Simulation summary

Calculations on substitutional Mn solute on the Ru site at the (0001) growth fault (I1) in hexagonal Ru (P6_3/mmc) with DFT-r2SCAN yield a Bader charge of Mn (on the site nearest the fault plane) of 0.71 e, a distance from Mn to its nearest atom (on the site nearest the fault plane) of 2.667 Å, a Bader charge of Mn (far from the fault) of 0.69 e, a distance from Mn to its nearest atom (far from the fault) of 2.637 Å and a relaxation volume (far from the fault) of -0.4 Å³.